Simulation summary

HSE06 on r²SCAN+rVV10 geometries predicts that polar Pca2₁ ZrO2 containing Be on 3.12% of cation sites together with compensating O-site vacancies on 1.56% of O sites (stress-free boundary conditions, one quasirandom Zr31BeO63 simulation cell, whole-cell polarization switching that swaps polar and spacer layers) (remark: not checked against measurements) has a polarization switching barrier of 25.1 meV per formula unit.
r²SCAN+rVV10 predicts that w-AlN:Gd with Gd at 33.3% of cation sites ((0001) film biaxially strained by -1%, one Al32Gd16N48 SQS, P reversal in 48 f.u., lowest path found, path unconstrained) (remark: not checked against measurements) has a polarization switching barrier of 23.7 meV per formula unit.
LDA gives Pca2_1 ZrO2:Si with 3.12% Si on the cation sublattice and 3.12% uncompensated O vacancies on the O sublattice (zero stress, one Zr31SiO62 SQS supercell, coherent switching path through the t-phase) (remark: not checked against measurements) a polarization switching barrier of 33.2 meV per formula unit, an E_reversed − E_initial (dopants fixed in place) of 17.9 meV per formula unit and a spontaneous polarisation along c, taken as half the switched charge of 53.2 μC/cm².
PBEsol predicts that polar Pca2₁ ZrO2 containing Mg on 3.12% of cation sites together with compensating O-site vacancies on 1.56% of O sites ((001)-oriented film at +2% epitaxial strain, biaxial, one Zr31MgO63 special quasirandom structure, uniform switching in which polar layers become spacers and vice versa) (remark: not checked against measurements) has a polarization switching barrier of 16.7 meV per formula unit, an E_reversed − E_initial (dopants fixed in place) of 12.8 meV per formula unit and a spontaneous polarisation along c, taken as half the switched charge of 42.6 μC/cm².